cubic Mg3BiN in No. 221, Bi vacancy defect (Vac_Bi); r2SCAN with HSE06 band edges; number of unpaired electrons in the +3 charge state: 0.00; number of unpaired electrons in the +2 charge state: 1; number of unpaired electrons in the +1 charge state: 0.00
orthorhombic Ba2BN2F in No. 62, B vacancy defect (Vac_B); r2SCAN with HSE06 band edges; number of unpaired electrons in the +3 charge state: 0.00; number of unpaired electrons in the +2 charge state: 1; number of unpaired electrons in the +1 charge state: 2; number of unpaired electrons in the 0 charge state: 1; number of unpaired electrons in the -1 charge state: 0.00; number of unpaired electrons in the -2 charge state: 1